Calculated properties

When copper antimony ditelluride (R-3m) is calculated with PW91, the calculated VBM–CBM gap is 0.00 eV.
We ran GGA-PBEsol on an ultrathin sheet of MgPbO<sub>2</sub> (remark: doubtful) and found that its electron affinity χ is 2.13 eV.